DFT results

| compound | space group | method | ΘD (elastic) [K] |
|---|---|---|---|
| Sr2SiO4 | Fddd, no. 70 | DFT (PBEsol) | 365.8 |